DFT results

Compound  Case  Theory  Remark  Result
O vacancy near the o-Hf0.5Zr0.5O2(100)/a-Al2O3 interface  at a depth of 3.4 Å in amorphous Al2O3 from interface 1, 3-fold coordinated by Al  HSE  one site in one model  net spin polarization N↑ − N↓ in charge state 0 0.00 μ_B; shortest distance between Al atoms on opposite sides of the vacancy, charge state 0 2.56 Å
P_Si substitution at a Si dangling bond backed by two C and one N, near the interface of nitridated SiO2 on 4H-SiC(11-20)  0.7 Å deep in the 4H-SiC, measured from interface 1  HSE  one site in one model  net spin polarization N↑ − N↓ in charge state -1 1 μ_B; shortest interatomic distance from the P atom to a bonded neighbour, C, charge state -1 1.887 Å; net atomic charge on the P atom from IAO population analysis, charge state -1 0.36 e; largest atomic Hirshfeld spin population, on P, charge state -1 0.45 μ_B
one He atom on free-standing monolayer 1H-MoSe2 with O in place of one Se of the upper face  physisorbed at its equilibrium site on the upper side  r2SCAN+rVV10  -  net magnetic moment 0.00 μ_B
O vacancy close to the GaN(1-100)/SiO2 interface  at a depth of 2.3 Å in amorphous SiO2 from interface 1, 2-fold coordinated by Si  HSE  one site in one model  net spin polarization N↑ − N↓ in charge state +2 0.00 μ_B; shortest distance between Si atoms on opposite sides of the vacancy, charge state +2 4.35 Å
interstitial O near the interface of amorphous Al2O3 on amorphous InGaZn4O7  0.7 Å into the amorphous Al2O3 from interface 1, bonded to 1 Al + 3 Zn at charge +1, bonded to 1 Al + 1 Ga + 1 Zn at charge -2  HSE  one site in one model  net spin polarization N↑ − N↓ in charge state -1 1 μ_B; shortest interatomic distance from the O atom to a bonded neighbour, Al, charge state -1 1.786 Å; net atomic charge on the O atom from IAO population analysis, charge state -1 -0.96 e; largest atomic Hirshfeld spin population, on O, charge state -1 0.46 μ_B
C on Ga's site with added H near the interface of Al2O3 on cation-terminated In0.5Ga0.5As(001)  2.9 Å into the In0.5Ga0.5As from interface 1, the upper cation-terminated (001) face of In0.5Ga0.5As against Al2O3  HSE  one site in one model  net spin polarization N↑ − N↓ in charge state +1 1 μ_B; largest atomic Hirshfeld spin population, on As, charge state +1 0.60 μ_B
N vacancy with added H near the Al2O3/GaN(0001) interface  6.2 Å deep in GaN, interface 2, N-face (000-1) GaN/Al2O3  HSE  one site in one model; the passivant doesn't stay bonded at the defect  net spin polarization N↑ − N↓ in charge state +2 0.00 μ_B; net atomic charge on the H atom from IAO population analysis, charge state +2 -0.17 e
interstitial H near the interface of ZrO2/SiO2 on Si(001)  0.7 Å into amorphous SiO2 from interface 2 = first SiO2/ZrO2 boundary, +1 state bonded to 1 O, -1 state bonded to 2 Zr  HSE  one site in one model  net spin polarization N↑ − N↓ in charge state +1 0.00 μ_B; shortest interatomic distance from the H atom to a bonded neighbour, O, charge state +1 0.967 Å; net atomic charge on the H atom from IAO population analysis, charge state +1 0.42 e
one N atom on a free-standing hexagonal BN monolayer with two adjacent atoms missing  translocation transition state  RPBE-D3(0) on r2SCAN+rVV10 geometries  bonds of the sheet break open; the top is no saddle, but the path's highest minimum; changing places with one of the sheet's atoms may be far easier  net magnetic moment 1 μ_B; largest opposing on-site moment, absolute value inside the PAW augmentation sphere 0.42 μ_B; largest site-projected magnetic moment, absolute value within its PAW sphere 0.54 μ_B
N vacancy close to the Al0.25Ga0.75N(0001)/Al2O3 interface  d = 3.5 Å from interface 2 into Al0.25Ga0.75N, (000-1) N-face of Al0.25Ga0.75N abutting Al2O3, NN: 4 Ga  HSE  one site in one model  net spin polarization N↑ − N↓ in charge state +3 0.00 μ_B; shortest distance between Ga atoms on opposite sides of the vacancy, charge state +3 3.61 Å
Si vacancy near the interface of nitrided SiO2 on Si0.75Ge0.25(110) strained to Si  Si0.75Ge0.25 side of interface 1, d = 2.7 Å, NN = 2 Ge + 2 Si  HSE  one site in one model; its rebonding leaves an atom further out short of a bond  net spin polarization N↑ − N↓ in charge state +2 0.00 μ_B; min. Si-Ge distance across vacancy (charge state +2) 2.41 Å
Se on S's site beside a vacancy of S across the layer in free-standing monolayer 2H-MoS2  -  HSE  such sites, shapes and spins missed their lab check  net spin magnetic moment (q = -1) 1 μ_B; minimum Se–Mo distance for defect charge -1 2.49 Å; Se Bader charge, charge state -1 -0.53 e
In replacing Hf near the interface of an amorphous HfO2 layer on amorphous In3GaZn2O8  at a depth of 2.1 Å in amorphous HfO2 from interface 2, 7-fold coordinated by O  HSE  one site in one model  net spin polarization N↑ − N↓ in charge state +1 0.00 μ_B; shortest interatomic distance from the In atom to a bonded neighbour, O, charge state +1 2.114 Å; net atomic charge on the In atom from IAO population analysis, charge state +1 1.19 e
H interstitial defect near the HfO2–GaAs(110) interface  1.9 Å into the GaAs from interface 2, the lower (110) face of GaAs against HfO2, bonded to 1 As + 1 Ga at charge +1, bonded to 1 Ga at charge -1  HSE  one site in one model  net spin polarization N↑ − N↓ in charge state 0 1 μ_B; shortest interatomic distance from the H atom to a bonded neighbour, Ga, charge state 0 1.697 Å; net atomic charge on the H atom from IAO population analysis, charge state 0 -0.08 e; largest atomic Hirshfeld spin population, on As, charge state 0 0.32 μ_B
N on O's site near the interface of monoclinic HfO2(001) on amorphous SiO2  0.5 Å into the monoclinic HfO2 from interface 2, at a site bonded to 2 Hf + 1 Si  HSE  one site in one model  net spin polarization N↑ − N↓ in charge state -1 0.00 μ_B; shortest interatomic distance from the N atom to a bonded neighbour, Si, charge state -1 1.701 Å; net atomic charge on the N atom from IAO population analysis, charge state -1 -1.04 e
Mn on Mo's site beside an adatom of H in free-standing monolayer 2H-MoSe2  -  HSE  the same atoms are lower as another defect; may be a broken-symmetry spin state; such sites, shapes and spins missed their lab check  net spin magnetic moment (q = +1) 1 μ_B; net spin magnetic moment (q = 0) 2 μ_B; net spin magnetic moment (q = -1) 3 μ_B; net spin magnetic moment (q = -2) 4 μ_B
N on Ge's site with added H near the interface of pseudomorphic Si0.5Ge0.5 on Si(001)  3.1 Å into the Si0.5Ge0.5 from interface 1  HSE  one site in one model; the passivant doesn't stay bonded at the defect  net spin polarization N↑ − N↓ in charge state 0 0.00 μ_B
interstitial O atom in the vicinity of the a-Al2O3/a-SiO2 interface  2.0 Å inside a-Al2O3 from interface 1, Al coordination number 3 (q = +2) and 4 (q = -2)  HSE  one site in one model; the defect moves or rebonds away from this site  net spin polarization N↑ − N↓ in charge state +1 1 μ_B; shortest interatomic distance from the O atom to a bonded neighbour, Al, charge state +1 1.753 Å; net atomic charge on the O atom from IAO population analysis, charge state +1 -0.90 e; largest atomic Hirshfeld spin population, on O, charge state +1 0.51 μ_B
interstitial H near the Si2N2O/Si(001) interface  0.8 Å inside a-Si2N2O from interface 1, Si coordination number 1 (q = +1) and 1 (q = -1)  HSE  one site in one model  net spin polarization N↑ − N↓ in charge state +1 0.00 μ_B; shortest interatomic distance from the H atom to a bonded neighbour, Si, charge state +1 1.469 Å; net atomic charge on the H atom from IAO population analysis, charge state +1 -0.15 e
extra La atom in amorphous SiOₓ with x = 1.75  charge state +3, ground-state site in each structural model, averaged over models  r²SCAN  the glass is a bond-switching model  total spin magnetic moment 0.0 μ_B
oxygen interstitial (O_i) in the vicinity of the Si(001)–SiO2 interface (structural model 2)  0.0 Å into the Si from interface 1, bonded to 2 Si at charge 0  HSE  one site in one model; the defect moves or rebonds away from this site  net spin polarization N↑ − N↓ in charge state 0 0.00 μ_B; shortest interatomic distance from the O atom to a bonded neighbour, Si, charge state 0 1.604 Å; net atomic charge on the O atom from IAO population analysis, charge state 0 -0.92 e
a Ge dangling bond (backed by two Ge and one O) with Sb in place of the Ge near the interface of GeO2 on Ge(001)  0.8 Å into the Ge from interface 1  HSE  one site in one model  net spin polarization N↑ − N↓ in charge state +1 1 μ_B; shortest interatomic distance from the Sb atom to a bonded neighbour, Ge, charge state +1 2.623 Å; net atomic charge on the Sb atom from IAO population analysis, charge state +1 0.30 e; largest atomic Hirshfeld spin population, on Sb, charge state +1 0.70 μ_B
one Kr atom on free-standing monolayer 1H-MoS2 with a hole of one ring (three Mo and three S columns)  at its physisorption site  HSE06-D3(BJ) on r2SCAN+rVV10 geometries  an electronic state is unsure  net magnetic moment 2 μ_B; largest opposing on-site moment, absolute value inside the PAW augmentation sphere 0.21 μ_B; largest site-projected magnetic moment, absolute value within its PAW sphere 0.88 μ_B
indium substituting for silicon near the interface of amorphous SiO2 on amorphous InGaZnO4, model 2  at a depth of 5.7 Å in amorphous SiO2 from interface 1, 4-fold coordinated by O  HSE  one site in one model  net spin polarization N↑ − N↓ in charge state 0 1 μ_B; shortest interatomic distance from the In atom to a bonded neighbour, O, charge state 0 1.964 Å; net atomic charge on the In atom from IAO population analysis, charge state 0 1.40 e; largest atomic Hirshfeld spin population, on O, charge state 0 0.77 μ_B
interstitial O near the interface of amorphous Al2O3 on amorphous In3GaZn2O8  2.7 Å into the amorphous In3GaZn2O8 from interface 1, bonded to 1 In + 1 O + 1 Zn at charge +1, bonded to 2 Ga + 1 In at charge -2  HSE  one site in one model  net spin polarization N↑ − N↓ in charge state -1 1 μ_B; shortest interatomic distance from the O atom to a bonded neighbour, Ga, charge state -1 1.972 Å; net atomic charge on the O atom from IAO population analysis, charge state -1 -0.71 e; largest atomic Hirshfeld spin population, on O, charge state -1 0.51 μ_B
carbon substituting for silicon with added hydrogen close to the interface between Si3N4 and Si(001)  3.8 Å deep in Si, measured from interface 1  HSE  one site in one model  net spin polarization N↑ − N↓ in charge state +1 0.00 μ_B
interstitial O near the interface of amorphous Al2O3 on monolayer MoS2  2.1 Å into the amorphous Al2O3 from interface 1, bonded to 1 Al + 1 O at charge +2, bonded to 2 Al + 1 H at charge -2  HSE06+D3(BJ)  one site in one model  net spin polarization N↑ − N↓ in charge state 0 0.00 μ_B; O–O bond length, the shortest bond of the O atom, in charge state 0 1.495 Å; net atomic charge on the O atom from IAO population analysis, charge state 0 -0.52 e
La replacing Hf near the interface of an amorphous HfO2 layer on amorphous InGaZn4O7  at a depth of 0.8 Å in amorphous HfO2 from interface 1, 5-fold coordinated by O  HSE  one site in one model  net spin polarization N↑ − N↓ in charge state +1 0.00 μ_B; shortest interatomic distance from the La atom to a bonded neighbour, O, charge state +1 2.211 Å; net atomic charge on the La atom from IAO population analysis, charge state +1 1.02 e
O vacancy with added H and F near the a-HfO2/a-InGaZnO4 interface  within non-crystalline HfO2, 5.7 Å from interface no. 1  HSE  one site in one model  net spin polarization N↑ − N↓ in charge state +2 0.00 μ_B
O vacancy in the near-interface region of SiO2 on strained Si0.5Ge0.5(001) (matched to Si)  at a depth of 4.2 Å in amorphous SiO2 from interface 1, 2-fold coordinated by Si  HSE  one site in one model  net spin polarization N↑ − N↓ in charge state 0 0.00 μ_B; shortest distance between Si atoms on opposite sides of the vacancy, charge state 0 2.42 Å
V_O plus 2 N replacing 2 neighboring O, near the a-HfO2/a-InGa3Zn2O8 heterointerface  within non-crystalline HfO2, 0.2 Å from interface no. 1  HSE  one site in one model  net spin polarization N↑ − N↓ in charge state +6 0.00 μ_B